crystal; symmetry; system; method; remark; result
trigonal Hg₂SSe; P3m1; (112̄0) facet, 10.6 Å film; DFT-PBEsol; -; specific surface energy 0.19 J m-2
tohdite (HAl₅O₈); -; Al-site Ge (site 1 of 3), 1 in 10; DFT (r2SCAN); -; "net spin magnetic moment per cell 0.938 μ_B; max. atomic spin moment m_s 0.176 μ_B"
tetragonal V₅B₂Pb; I4/mcm; -; DFT-PBEsol; -; formation energy from the elements -0.27 eV/atom
Fe5Co4Ni; P4/mmm; (110) surface, 5.9 Å film; DFT-PBEsol; -; max. atomic spin moment m_s 2.889 μ_B
rhombohedral Pb₂SSe; R3̄m; (112̄0) facet, 4.2 Å film; DFT-PBEsol; -; specific surface energy 0.27 J m-2
orthorhombic LaSO; Cmce; (110) facet, 10.9 Å film; PBEsol+D3(BJ); -; ionization potential (IP) 3.48 eV
Ge3N4; I-43d; O substituting for N, 1 in 16; DFT-PBE; -; "lattice parameter a 6.920 Å; avg. dopant–NN distance (3 neighbors) 1.955 Å; relative change in volume per atom 2.067 %"
tetragonal Lu-Pd-Pb compound Lu₂Pd₂Pb; P4/mbm; (100) facet, 11.5 Å film; DFT (LDA); -; average DOS within approximately ±0.2 eV of the Fermi level 0.518 states/eV per atom
Ti4CN; Cmmm; (100) surface, 10.6 Å film; DFT-PBEsol; doubtful: it includes the strain energy of another functional's geometry; specific surface energy 2.96 J m-2
orthorhombic Ta₂AsP; Imm2; (010) facet, 6.8 Å film; DFT-PBEsol; -; work function Φ 4.83 eV
tetragonal Ga₃N₂As; I4̄m2; -; PET-OMat-S (machine-learned potential); -; V/N 15.1 Å3/atom
rhombohedral Zn₂SSe; R3m; (112̄0) facet, 3.9 Å film; DFT-PBEsol; -; theoretical minimum vertical band gap 2.638 eV